Computed values

* ZrN in Fm-3m, in uniaxial strain normal to (110), lateral lattice held: RPBE σ_true at 1.2% tensile strain 4.80 GPa, σ_true at 3% tensile strain 11.3 GPa, σ_true at 6% tensile strain 20.5 GPa, σ_true at 9% tensile strain 27.7 GPa, σ_true at 12% tensile strain 33.3 GPa, σ_true at 15% tensile strain 37.3 GPa
* WC in P-6m2, WC-type structure, under a constant hydrostatic pressure of 8 GPa, in tension along [0001], other stresses relaxed, stress and strain counted from the hydrostatic state: r2SCAN (remark: past the first instability in r2SCAN) σ_true at 15% tensile strain 98.8 GPa, σ_true at 17.5% tensile strain 107.2 GPa, σ_true at 20% tensile strain 113.0 GPa, σ_true at 22.5% tensile strain 116.5 GPa, σ_true at 25% tensile strain 118.2 GPa, σ_true at 27.5% tensile strain 119.0 GPa
* cubic BP (boron phosphide) in #216, stretched along [110], otherwise unconstrained: PBEsol σ_true at 1% tensile strain 3.72 GPa, σ_true at 2.5% tensile strain 8.92 GPa, σ_true at 5% tensile strain 16.6 GPa, σ_true at 7.5% tensile strain 23.2 GPa, σ_true at 10% tensile strain 28.6 GPa, σ_true at 12.5% tensile strain 33.0 GPa
* rhombohedral GeTe (germanium monotelluride) in #160, polar rhombohedral structure, uniaxial tension along [2-1-10], other stresses relaxed: PBEsol (remark: past the first instability in r2SCAN) σ_true at 20% tensile strain 8.44 GPa
* Mo (molybdenum) in #229, ordered alloy formed by replacing 1 out of every 16 Mo atoms with P, neutral Mo15P supercell, space group Pm-3m, uniaxial tension along [100], transverse stresses relaxed: PBEsol σ_true at 12.5% tensile strain 23.9 GPa, σ_true at 13.8% tensile strain 23.6 GPa, σ_true at 15% tensile strain 22.5 GPa
* tetragonal W5Si3 (pentatungsten trisilicide) in #140, W5Si3-type, uniaxial tension along [001], other stress components relaxed: r2SCAN σ_true at 1% tensile strain 3.54 GPa, σ_true at 2.5% tensile strain 7.94 GPa, σ_true at 5% tensile strain 13.7 GPa
* GaSb in F-43m, under a constant hydrostatic pressure of 4 GPa, in tension along [100], other stresses relaxed, stress and strain counted from the hydrostatic state: r2SCAN σ_true at 1% tensile strain 0.70 GPa, σ_true at 2.5% tensile strain 1.77 GPa, σ_true at 5% tensile strain 3.66 GPa, σ_true at 7.5% tensile strain 5.62 GPa, σ_true at 10% tensile strain 7.60 GPa, σ_true at 12.5% tensile strain 9.50 GPa
* Cu3Sn in Pmmn, D0a structure, axes b < c < a, in tension along [001], other stresses relaxed: PBEsol σ_true at 15% tensile strain 6.76 GPa, σ_true at 17.5% tensile strain 6.51 GPa